DFT results

Task: estimate the r²SCAN+rVV10 result for the reaction O-SiH(NMe2)2* + N2O → O-Si(NMe2)2(OH)* + N2 (oxidant's insertion; following O-H* + SiH(NMe2)3 → O-SiH(NMe2)2* + HNMe2; the grafted Si is bonded to one O of the surface) on α-cristobalite SiO2(101) with 4.9 Q3 silanols (single Si-OH) per nm² (1.63 nm² cell).
Answer: new Si-O bond length in the product 1.68 Å and new H-O bond length in the product 0.96 Å